First-principles data

Within PBEsol, TlCdSbCl<sub>6</sub> (space group P312, #149) (remark: without LO-TO splitting) is found to have an ω<sub>max</sub>(Γ) of 245 1/cm.